DFT results

DD-RSH-CAM+SOC gives zinc-blende cadmium(II) telluride (-0.8% strain applied along the [110] axis) a calculated minimum direct energy gap of 1.495 eV. In experiments on unstrained CdTe (F-43m), the band gap is 1.5 eV (bulk).